With r²SCAN+rVV10 with HSE06 band edges, we obtain for Tl(0001) [P6_3/mmc] on a HfGeO4(112) [I4_1/a] substrate (remark: this method failed a lab check: a barrier's change between two metals on one substrate) an electron injection barrier of 2.80 eV and a hole injection barrier of 3.45 eV.
With r²SCAN+rVV10 with HSE06 band edges, we obtain for the ZrC(100)/single-layer phosphorene junction (remark: this method failed a lab check: a barrier's change between two contacts, against spectra) an electron injection barrier of 0.461 eV and a hole injection barrier of 1.06 eV.
Calculations on HfK2O3 (space group Pnma) with GGA-PBEsol yield an elastic shear modulus of 25 GPa and an E of 65 GPa.
With r²SCAN+rVV10 with HSE06 band edges, we obtain for HfB2(10-11) [P6/mmm] on a SrTiO3(110) [Pm-3m] substrate (remark: this method failed a lab check: a barrier's change between two metals on one substrate) an electron injection barrier of 0.0971 eV and a hole injection barrier of 3.24 eV.
With r²SCAN+rVV10 with HSE06 band edges, we obtain for Cu(100) [Fm-3m] on a ZnS(100) [F-43m] substrate (remark: this method failed a lab check: a barrier's change between two metals on one substrate) an electron injection barrier of 1.95 eV and a hole injection barrier of 1.46 eV. As measured, Cu on ZnS has a Schottky barrier for electrons of 1.75 eV (300 K, vacuum cleaved, photoresponse).
With r²SCAN, we obtain for Hf6NSc (space group C2/c) a mass of Mg taken up in step 1 relative to initial sample mass of 0.9 %.
With r²SCAN+rVV10 with HSE06 band edges, we obtain for Au(100) [Fm-3m] on a Ca4Bi2O(001) [I4/mmm] substrate (remark: this method failed a lab check: a barrier's change between two metals on one substrate) an electron injection barrier of 0.672 eV and a hole injection barrier of 0.251 eV.
With r²SCAN+rVV10, we obtain for P63/mmc Hf2S(0001) on P312 SrGeTeO6(0001) a shortest film–substrate distance of 3.20 Å and a dipole potential step across the interface of 1.46 eV.
Calculations on SiO2(001) [P4_12_12]/SrO(100) [Fm-3m] with r²SCAN+rVV10 with HSE06 band edges yield a ΔE_v (SiO2 relative to SrO) of -1.68 eV and a ΔE_c (SiO2 relative to SrO) of 1.10 eV.
Calculations on AgIn5Se8(001) [P-42m] with a TmTl(100) [Pm-3m] overlayer with r²SCAN+rVV10 (remark: this method failed a lab check: work of separation) yield a work per unit area to separate the interface into two free surfaces of 3.35 J/m^2.
With r²SCAN+rVV10, we obtain for TiN(100) [Fm-3m] with a ThP(100) [Fm-3m] overlayer a work per unit area to separate the interface into two free surfaces of 1.39 J/m^2, a shortest film–substrate distance of 2.64 Å and a contact potential difference (CPD) of 0.0849 eV.
Calculations on LiF(100) [Fm-3m]/Rb2PtS2(011) [Immm] with r²SCAN+rVV10 with HSE06 band edges yield a ΔE_v (LiF relative to Rb2PtS2) of -5.73 eV and a ΔE_c (LiF relative to Rb2PtS2) of 3.71 eV.